Simulation summary

When interstitial oxygen near the interface between amorphous HfO2 and the underlying amorphous In3GaZn2O8 (5.8 Å into the amorphous In3GaZn2O8 from interface 2, bonded to 1 O at charge +2, bonded to 1 Ga + 2 In + 1 Zn at charge -2) is calculated with hybrid DFT (HSE06) (remark: one site in one model; includes a wider rearrangement of the stack; the defect moves or rebonds away from this site; not converged with the cell's size; this method missed its lab check), the transition level above valence band of amorphous In3GaZn2O8 (+2/0) is 1.12 eV, the transition level below conduction band of amorphous In3GaZn2O8 (+2/0) is 1.14 eV, the transition level above valence band of amorphous HfO2 (+2/0) is 1.32 eV and the transition level below conduction band of amorphous HfO2 (+2/0) is 4.24 eV.
When O vacancy with added S near the amorphous Al2O3/amorphous In3GaZn2O8 interface (0.4 Å into the a-In3GaZn2O8 from interface 1) is calculated with TASK (remark: one site in one model; the glass itself may hold the carrier; the passivant doesn't stay bonded at the defect; includes a wider rearrangement of the stack; an unsure charge correction; the same calculation in HSE06 missed its lab check), the transition level above valence band of amorphous In3GaZn2O8 (+4/0) is 0.85 eV.